Simulation summary

formula & symmetry & case & method & remark & result \\
\hline
Mg3Al2Pb10S15 & P1 & close pair & PET-OMat-S (machine-learned potential) & - & binding energy Eb of the defect pair (negative for attraction) 0.114 eV \\
CrPd3Cu3 & P63/m & (0001) surface, 8.8 Å film & HSE06 & not the ground state & electronic DOS in a window of about ±0.2 eV centered on the Fermi energy 0.337 states/eV per atom; spin polarization near the Fermi level 36.54 %; largest single-site spin moment (m_max) 3.857 μB \\
MoPAs & Cmc2_1 & (010) face, 17.2 Å film & PBEsol & - & surface energy per unit area 1.25 J/m2 \\
Cu2SiSeTe2 & Cmc2_1 & - & WC & doubtful & CBM effective mass 0.43 m₀ \\
ZrPtSe2Te2 & P-3m1 & Bi(Pt), 1 in 4 & rVV10 & - & electronic DOS in a window of about ±0.4 eV centered on the Fermi energy 0.422 states/eV per atom \\
Ta2Te3 & - & I(Te) (site 1 of 3) in a sheet, 1 in 18 & r2SCAN & - & substitution energy 0.42 eV \\
Cu2PdSiTe4 & I-42m & neutral v(Si), 32-atom cell, from the pure elements & vdW-DF-cx & doubtful: it includes the strain energy of another functional's geometry & energy of formation 1.16 eV \\
TaOsSb & - & (110) film, about 13 Å thick (on the ordered crystal's own axes), with P for the outermost Sb & PBEsol & - & mean distance to the closest neighbouring atom 2.562 Å; thickness d from the bottommost to the topmost atom 10.68 Å; distance from a substituted site to the nearest host atom in the film 2.498 Å \\
TlCdFBr2 & P2_1/m & freestanding sheet, 2 layers & rev-vdW-DF2 & - & cleavage energy Ecl 0.21 J/m2 \\
Mg4Pt5Sn6 & Cm & neutral v(Pt) (site 1 of 5), 45-atom cell & PBEsol & - & electronic DOS in a window of about ±0.4 eV centered on the Fermi energy 0.391 states/eV per atom \\
V4MoAl & P4/mmm & Tl substituting for Al, 1 in 4 & PBEsol & - & electronic DOS in a window of about ±0.4 eV centered on the Fermi energy 0.972 states/eV per atom \\
beta-zinc molybdate & - & P(O) (3-fold site), 1 in 32 & HSE06 & - & calculated gap between the highest occupied and lowest unoccupied levels 0.000 eV \\